First-principles data

| compound | symmetry | theory | volume per atom [Å^3/atom] |
|---|---|---|---|
| Ba3CaFe2O9 | P-3m1 | HSE06 | 13.1 |
| V3Mo2 | R-3m | r2SCAN | 14.1 |